DFT results

Crystal	Symmetry	Theory	Result
olivine-type cadmium orthogermanate	Pnma	r2SCAN shifted to the HSE06 gap	refractive index at 589 nm for light polarized along a 1.92; refractive index n_b at 589 nm 1.94; RI at 589 nm (along c) 1.96
monoclinic Tl₃CrSb₂Te₆	C2/m	r2SCAN+rVV10	cell volume per atom 31.6 Å3/atom
NiPdPtCu	P4mm	DFT (r2SCAN)	Ni spin moment magnitude (with SOC) 1.05 μB; Pd spin moment magnitude (with SOC) 0.24 μB; Pt spin moment magnitude (with SOC) 0.28 μB; net spin magnetic moment including spin–orbit interaction 1.51 μB per formula unit
tetragonal BaCoZnGa₂	P4/mmm	DFT (r2SCAN)	unscreened Drude plasma energy 2.47 eV; lowest principal unscreened plasma frequency 2.29 eV; lowest-energy plasmon 12.25 eV; solar absorptance at zero transmittance 51 %; light transmittance τ_v of a 10 nm layer 19 %; width of the photon-energy range with hyperbolic dispersion 0.00 eV